Calculated properties

Crystal; Symmetry; Functional; Remark; Volume [Å³/atom]
LiAg2NbSe4; P-42m; PET-OMat-S (machine-learned potential); -; 30.5
TaMnGa; I4mm; r2SCAN; doubtful; 15.0
KFeF6; R-3; r2SCAN; -; 13.4
TiMoS3Se; R3m; rVV10; -; 19.6